First-principles data

rhombohedral BaTiO3 (R3m), Mg on Ti's site; HSE06; d_min(Mg–O), q = +1: 1.92 Å; off-center distance of the Mg dopant, charge state +1: 0.43 Å; d_min(Mg–O), q = 0: 2.02 Å; off-center distance of the Mg dopant, charge state 0: 0.28 Å; d_min(Mg–O), q = -2: 2.12 Å; off-center distance of the Mg dopant, charge state -2: 0.13 Å